Simulation summary

Compound, Space group, Functional, Calculated bandgap energy [eV]
HgTl2SnBr4 (mercury thallium tin bromide), "C2/m, No. 12", SCAN+rVV10, 1.78